First-principles data

According to r2SCAN meta-GGA, lithium gadolinium dysprosium fluoride (Li2GdDyF8) [I-4] has a M_tot (excl. Dy 4f) of 7 μB per formula unit and a μ_0M excluding Dy 4f moments of 0.56 T.
According to r2SCAN meta-GGA, sodium iron arsenide (NaFeAs) [P4/nmm] has a ⟨q_Bader⟩(Na) of 0.82 e, a ⟨q_Bader⟩(Fe) of 0.50 e and a ⟨q_Bader⟩(As) of -1.32 e.
According to r2SCAN meta-GGA, intermetallic Y3Ga4Al4 [Immm] has a ⟨V_Bader⟩(Y) of 16.7 Å³, a ⟨V_Bader⟩(Ga) of 26.9 Å³ and a ⟨V_Bader⟩(Al) of 15.3 Å³.
According to r2SCAN meta-GGA, intermetallic VRh6Ga [P4/mmm] has a shear modulus G of 122 GPa, a Young modulus of 316 GPa, a negative ratio of transverse to axial strain of 0.29, a calculated density of 11.3 g cm⁻³, a bulk modulus under hydrostatic loading of 255 GPa and a universal anisotropy index A^U of 0.57.
According to r2SCAN meta-GGA, intermetallic Sr2MgZn2 [C2/c] has a width of the photon-energy range with hyperbolic dispersion of 0.00 eV and an average interband ε₂ between 800 and 2500 nm of 45.
At the HSE06 hybrid DFT level, lanthanum nickel iron oxide (La4NiFe3O12) [P-1] shows a calculated bandgap E_g for a single spin orientation of 3.07 eV.
At the r2SCAN meta-GGA level, LaTaN2 [R-3m] shows an unscreened free-electron (Drude) plasma energy of 5.50 eV, an unscreened plasma energy (minimum over polarisation directions) of 4.78 eV, a lowest-energy plasmon of 2.73 eV, a width of the transparency window above the plasmon of 0.15 eV, a −ε_1/ε_2 at 633 nm of 1.3 and a solar-weighted absorptance of an optically thick sample of 32 %.
According to r²SCAN+U, Na2VSiO7C [P2_1/m] has a magnetisation μ_0M of 0.076 T.
At the r²SCAN+U level, double perovskite TiCoLa2O6 shows an avg. spin mag. moment per Co (own + induced) of 3 Bohr magnetons.
At the r2SCAN meta-GGA level, YbMgCd2 [Fm-3m] shows an electron occupation of the 5d subshell per ytterbium atom of 3.1, a band center ε_5d − E_F of occupied Yb states of -2.03 eV, an electron occupation of the 4f subshell per ytterbium atom of 13.8, a band center ε_4f − E_F of occupied Yb states of -0.29 eV, an electron occupation of the 4d subshell per cadmium atom of 9.9 and a band center ε_4d − E_F of occupied Cd states of -9.04 eV.
At the r2SCAN meta-GGA level, calcium iridium oxide (CaIrO3) [R-3] shows an electron occupation of the 5d subshell per iridium atom of 6.7, a band center ε_5d − E_F of occupied Ir states of -3.47 eV, an electron occupation of the 2p subshell per oxygen atom of 5.0 and a band center ε_2p − E_F of occupied O states of -4.60 eV.
According to r2SCAN meta-GGA, intermetallic BaIrGa4 [Pmma] has a ⟨V_Bader⟩(Ba) of 27.0 Å³, a ⟨V_Bader⟩(Ir) of 23.6 Å³ and a ⟨V_Bader⟩(Ga) of 19.2 Å³.
At the r2SCAN meta-GGA level, Ca3Pd2Ga4 [C2/m] shows a calculated band gap of 0.0 eV.
At the r2SCAN meta-GGA level, Co5Ir4 [I4/mmm] shows a Co–Co nearest-neighbor distance of 2.47 Å and a shortest Co–Ir bond length of 2.60 Å.
According to r2SCAN meta-GGA, intermetallic Mg3Pd2Pt [P-3m1] has an electronic density of states N(E_F) with SO coupling of 0.33 per eV per atom.
According to r2SCAN meta-GGA, intermetallic Sr3Mg4Pt4 [Immm] has a ΔH_f of -0.8 eV per atom.
According to r2SCAN meta-GGA, La2CuZn3 [Pmm2] has an elastic constant C11 of 60.6 GPa, an elastic constant C12 of 45.6 GPa, an elastic constant C13 of 40.6 GPa, an elastic constant C22 of 111 GPa, an elastic constant C23 of 54.3 GPa and an elastic constant C33 of 114 GPa.
According to r²SCAN+rVV10, gold vanadium oxide (AuVO4) [Cc] has a density of states effective mass of holes of 4.9 m_e, a VB effective density of states at 300 K of 2.7e+20 per cm³ and an energy spacing of the two uppermost valence bands of 0.00 eV.
According to r2SCAN meta-GGA, intermetallic Y2Ru2Zn [C2/c] has an EFG tensor eigenvalue V_zz for Zn of -6.43 ×10²¹ V/m², a Zn quadrupolar asymmetry parameter η_Q of 0.42, a Zn quadrupolar coupling constant C_Q (absolute value) of 19.0 MHz and a frequency of the uppermost Zn NQR line of 5.51 MHz.
At the r2SCAN meta-GGA level, palladium zinc antimonide (Pd3ZnSb) [P2_1/m] shows a real part of the dielectric function at 633 nm of -3.2 and an ε_2 at 633 nm of 14.
At the r²SCAN+rVV10 level, BaPtAgBi2 [P4/nmm] shows a shortest Pt–Bi bond length of 2.73 Å, a shortest Ag–Bi bond length of 2.93 Å and a shortest Ba–Bi bond length of 3.69 Å.
According to r2SCAN meta-GGA, lanthanum palladium germanide (LaPdGe) [P-6m2] has a ħω_p of 2.60 eV, a Fermi velocity v_F (rms) of 4.02 ×10⁵ m/s, a figure of merit ρ_0λ of 32.3 ×10⁻¹⁶ Ω m², a min. plasma freq. of 1.42 eV, a maximum plasma frequency of 3.03 eV and a product of bulk resistivity and mean free path (ρ_0λ) along the optimal axis of 24.5 ×10⁻¹⁶ Ω m².
According to r2SCAN meta-GGA, Sr2YPt4Ga3 [P-4m2] has an electron occupation of the 4p subshell per gallium atom of 2.4 and a band center ε_4p − E_F of occupied Ga states of -3.09 eV.
At the r2SCAN meta-GGA level, intermetallic CaRhZn [Imma] shows an elastic constant C11 of 117 GPa, an elastic constant C12 of 50.5 GPa, an elastic constant C13 of 88.5 GPa, an elastic constant C22 of 174 GPa, an elastic constant C23 of 72.4 GPa and an elastic constant C33 of 139 GPa.